Calculations on MoF6 adsorbed on (0001)-oriented 4H-SiC whose topmost Si atoms each carry one chemisorbed H (0.98 nm² cell) with transition-state theory on HSE06-D3(BJ)//r²SCAN+rVV10 (remark: not checked against measurements; an electron probably moves on adsorption; on the hexagonally stacked one of this polytype's two terraces) yield a log10 of the rate constant of molecular desorption in s⁻¹ (150 °C) of 12.7.
With transition-state theory on rev-vdW-DF2//r²SCAN+rVV10, we obtain for (1,3-cyclohexadiene)(p-cymene)ruthenium adsorbed on a full inhibitor layer of bis(dimethylamino)dimethylsilane (bound by SiMe2(NMe2)2 → SiC4H12N* + C2H6N*; 1.1 per nm²) on bare TiN(100) (1.78 nm² cell) (remark: not checked against measurements; with estimated vibrations) a log10 of the rate constant of molecular desorption in s⁻¹ (150 °C) of 11.9.
With transition-state theory on rev-vdW-DF2//r²SCAN+rVV10, we obtain for (ethylcyclopentadienyl)(pyrrolyl)ruthenium adsorbed on a full inhibitor layer of aniline (bound by aniline → C6H6N* + ½ H2; 5.4 per nm²), less one molecule per cell, on Cu (111), bare (1.48 nm² cell) (remark: not checked against measurements; with estimated vibrations) a log10 of the rate constant of molecular desorption in s⁻¹ (150 °C) of 12.9.
With transition-state theory on optB88-vdW//r²SCAN+rVV10, we obtain for tetrakis(dimethylamido)hafnium adsorbed on a full inhibitor layer of butanethiol (bound by BuSH → C4H9S* + ½ H2; 6.1 per nm²) on W (110), bare (1.48 nm² cell) (remark: not checked against measurements; with estimated vibrations) a log10 of the rate constant of molecular desorption in s⁻¹ (150 °C) of 12.4.
With transition-state theory on HSE06-D3(BJ)//r²SCAN+rVV10, we obtain for tetrakis(dimethylamido)hafnium adsorbed on a full inhibitor layer of butylphosphonic acid (bound by BuPO3H2 + OH* → PC4H10O3* + H2O; 1.4 per nm²) on OH-terminated a-WO3 (4.1 OH/nm²) as a model for tungsten native oxide (1.46 nm² cell) (remark: not checked against measurements; one patch of a glass that a learned potential made; with estimated vibrations) a log10 of the rate constant of molecular desorption in s⁻¹ (150 °C) of 12.6.
With transition-state theory on r²SCAN+rVV10, we obtain for trimethylindium adsorbed on a full inhibitor layer of (dimethylamino)trimethylsilane (bound by SiMe3(NMe2) + H* → SiC3H9* + C2H7N; 2.5 per nm²) on amorphous HfO2 with 6.7 OH per 100 Å² of surface (1.19 nm² cell) (remark: not checked against measurements; one patch of a glass that a learned potential made; with estimated vibrations) a log10 of the rate constant of molecular desorption in s⁻¹ (150 °C) of 12.2.
With transition-state theory on HSE06-D3(BJ)//r²SCAN+rVV10, we obtain for H2 adsorbed on β-Si3N4(0001) with 6.0 OH and 6.0 NH per nm², carrying the product of Mo(cht)(CO)3 → Mo(cht)(CO)2* + CO (1.50 nm² cell) (remark: not checked against measurements; the precursor's own reaction is doubtful; the slab has a lower form) a log10 of the rate constant of molecular desorption in s⁻¹ (150 °C) of 12.7, a log10 of the rate constant of molecular desorption in s⁻¹ (250 °C) of 12.7, a log10 of the rate constant of molecular desorption in s⁻¹ (350 °C) of 12.7 and a log10 of the rate constant of molecular desorption in s⁻¹ (450 °C) of 12.6.
Calculations on SiCl4 adsorbed on Si0.5Ge0.5(100)-(2×1):Cl (1 Cl per dimer atom) (1.22 nm² cell) with transition-state theory on HSE06-D3(BJ)//r²SCAN+rVV10 (remark: not checked against measurements; one random arrangement of the alloy) yield a log10 of the rate constant of molecular desorption in s⁻¹ (150 °C) of 12.7.
Calculations on (tert-butylimido)tris(dimethylamido)tantalum adsorbed on a full inhibitor layer of butanethiol (bound by BuSH → C4H9S* + ½ H2; 5.7 per nm²), less one molecule per cell, on Ru (0001), bare (1.57 nm² cell) with transition-state theory on optB88-vdW//r²SCAN+rVV10 (remark: not checked against measurements; with estimated vibrations) yield a log10 of the rate constant of molecular desorption in s⁻¹ (150 °C) of 8.9, a log10 of the rate constant of molecular desorption in s⁻¹ (250 °C) of 11.0 and a log10 of the rate constant of molecular desorption in s⁻¹ (350 °C) of 12.4.
Calculations on bis(1-dimethylamino-2-propoxo)copper adsorbed on a full inhibitor layer of (dimethylamino)trimethylsilane (bound by SiMe3(NMe2) + H* → SiC3H9* + C2H7N; 2.8 per nm²) on amorphous SiO2 with 4.1 OH per 100 Å² of surface (1.45 nm² cell) with transition-state theory on optB88-vdW//r²SCAN+rVV10 (remark: not checked against measurements; crowded by its periodic images; one patch of a glass that a learned potential made; the slab has a lower form; with estimated vibrations) yield a log10 of the rate constant of molecular desorption in s⁻¹ (150 °C) of 8.4, a log10 of the rate constant of molecular desorption in s⁻¹ (250 °C) of 10.4 and a log10 of the rate constant of molecular desorption in s⁻¹ (350 °C) of 11.8.
With transition-state theory on r²SCAN+rVV10, we obtain for H2 adsorbed on a full inhibitor layer of pivalic acid (bound by tBuCOOH → C5H9O* + O* + ½ H2; 2.6 per nm²) on Mo (110), bare (1.54 nm² cell) (remark: this method missed its lab check on layers' densities and losses) a log10 of the rate constant of molecular desorption in s⁻¹ (450 °C) of 13.1.
Calculations on (tert-butyl)phosphine adsorbed on Ge(100)-(2×1):H with one H per dimer atom (1.28 nm² cell) with transition-state theory on HSE06-D3(BJ)//r²SCAN+rVV10 (remark: not checked against measurements) yield a log10 of the rate constant of molecular desorption in s⁻¹ (150 °C) of 11.8 and a log10 of the rate constant of molecular desorption in s⁻¹ (250 °C) of 12.6.
Calculations on bis(ethylcyclopentadienyl)ruthenium adsorbed on a full inhibitor layer of acetic acid (bound by AcOH + OH* → C2H3O2* + H2O; 4.1 per nm²), less one molecule per cell, on amorphous MoO3 with an OH density of 4.1 nm⁻², as a model of native Mo oxide (1.46 nm² cell) with transition-state theory on HSE06-D3(BJ)//r²SCAN+rVV10 (remark: not checked against measurements; a structure isn't fully relaxed; one patch of a glass that a learned potential made; the reference layer relaxed to a lower form; with estimated vibrations) yield a log10 of the rate constant of molecular desorption in s⁻¹ (150 °C) of 12.6.
Calculations on MoO2Cl2 adsorbed on Si(100)-(2×1):H with one H per dimer atom (1.18 nm² cell) with transition-state theory on optB88-vdW//r²SCAN+rVV10 (remark: not checked against measurements; a lower, reacted state exists) yield a log10 of the rate constant of molecular desorption in s⁻¹ (150 °C) of 11.5 and a log10 of the rate constant of molecular desorption in s⁻¹ (250 °C) of 12.5.
With transition-state theory on optB88-vdW//r²SCAN+rVV10, we obtain for MoO2Cl2 adsorbed on a full inhibitor layer of (dimethylamino)trimethylsilane (bound by SiMe3(NMe2) → SiC5H14N* + H*; 2.7 per nm²) on pristine Si–Co–Si trilayer-terminated CoSi2(111) (1.10 nm² cell) (remark: not checked against measurements; it binds more strongly between the inhibitors; rates may be too high at low temperature; with estimated vibrations) a log10 of the rate constant of molecular desorption in s⁻¹ (250 °C) of 11.4 and a log10 of the rate constant of molecular desorption in s⁻¹ (400 °C) of 12.6.
Calculations on H2 adsorbed on a full inhibitor layer of acetylacetone (enol) (bound by Hacac → C5H7O2* + ½ H2; 2.7 per nm²) on Co (0001), bare (1.47 nm² cell) with transition-state theory on optB88-vdW//r²SCAN+rVV10 (remark: r2SCAN+rVV10 missed its lab check on layers' densities and losses) yield a log10 of the rate constant of molecular desorption in s⁻¹ (250 °C) of 13.0, a log10 of the rate constant of molecular desorption in s⁻¹ (350 °C) of 13.0 and a log10 of the rate constant of molecular desorption in s⁻¹ (450 °C) of 13.0.